Q: What does r²SCAN give for K2Pd(CO3)2 in C2/m?
A: The avg. Bader vol. (K) is 19.4 Å3, the avg. Bader vol. (Pd) is 19.0 Å3, the avg. Bader vol. (C) is 3.0 Å3 and the avg. Bader vol. (O) is 15.1 Å3.

Q: What does r2SCAN+rVV10 give for K2Cd2SeS2 in C2/m?
A: The energy separation between the two highest valence bands is 0.75 eV.

Q: What does r²SCAN give for La2Ir4SnSb3 in P-4m2?
A: The reflectivity (450 nm) is 41 %, the reflectivity (550 nm) is 43 %, the reflectivity (633 nm) is 43 % and the reflectivity (650 nm) is 44 %.

Task: estimate the r2SCAN+U shifted to the HSE06 gap result for RbFe(SO4)2 in C2/m.
Answer: refractive index in the long-wavelength limit 1.67, optical permittivity ε_opt 2.78, refractive index at 589 nm 1.71, Δn (long-wavelength limit) 0.011, Δn at 589 nm 0.020 and Abbe number (νd) 20

Q: What does r²SCAN give for ScRuZn4 in F-43m?
A: The real permittivity ε′ at 633 nm is 34 and the imaginary relative permittivity (2nk) at 633 nm is 16.

Q: What does HSE give for LiLaF4 in I41/a?
A: The theoretical bandgap energy is 9.93 eV.

Q: What does r2SCAN+U give for CaMn(SeO4)2 in I-4m2?
A: The Curie-Weiss temperature θCW is -16 K.

Q: What does r²SCAN give for ScMn6Ga2Ge4 in P-6m2?
A: The elastic stiffness constant C11 is 175 GPa, the elastic stiffness constant C12 is 23.1 GPa, the elastic stiffness constant C13 is 47.4 GPa, the elastic stiffness constant C33 is 240 GPa and the elastic stiffness constant C44 is 74.8 GPa.